Calculated properties

compound	symmetry	system	functional	V/N [Å3/atom]
orthorhombic Ba1 Ca2 Sn1	Cmcm, orthorhombic	-0.8% biaxial strain in the (001) plane	HISS	40.5